* Si₂Ge₃C in Imm2, No. 44, pressure: 5 GPa: MS-B86bl density of states within about 0.2 eV of the Fermi level 0.028 states/eV per atom
* Li₃PO₄ in I-42m, No. 121: PBEsol formation energy -2.44 eV per atom [measured: Li3PO4 (phase not stated): formation enthalpy = -2095.8 kJ/mol (298.15 K)]